Calculated properties

crystal	space group	system	functional	remark	result
adsorbed PH<sub>3</sub> on a hydroxylated monoclinic HfO<sub>2</sub>(-111) slab with 2.3 terminal OH, 2.3 bridging OH and 2.3 H<sub>2</sub>O per square nanometre	-	coverage 0.76 × 10¹⁴ cm⁻², molecular state	ωB97M-V//r²SCAN+rVV10	not checked against measurements	adsorption energy (negative if bound) -0.64 eV
single C-for-Ta substitution 1.3 Å under the terminating Al plane of Al<sub>3</sub>Ta(110)	-	C moves off-site on relaxation	RPBE on rescaled rev-vdW-DF2 geometries	the same calculation in rev-vdW-DF2 missed its lab check on pure metals	substitution energy (C taken from gaseous CH4 minus 2 H2, Ta returned to solid Ta) 4.77 eV; segregation energy (from the like site 4.0 Å deep, negative if this site is favored) 0.05 eV
an adlayer of SiH on Ru(10-15)	-	1.35 nm² cell	rev-vdW-DF2	-	work function (0.7 per nm²) 4.88 eV; mean Bader charge per adsorbate (0.7 per nm²) 0.21 e; work function (5.9 per nm²) 5.05 eV; mean Bader charge per adsorbate (5.9 per nm²) 0.30 e; work function (8.9 per nm²) 4.77 eV; mean Bader charge per adsorbate (8.9 per nm²) 0.40 e
cubic niobium	Im-3m, no. 229	hop of a single Fe impurity into an adjacent Nb vacancy, 2.86 Å hop along (0.5, 0.5, 0.5) in fractional coordinates	r²SCAN	not checked against measurements	energy barrier 0.95 eV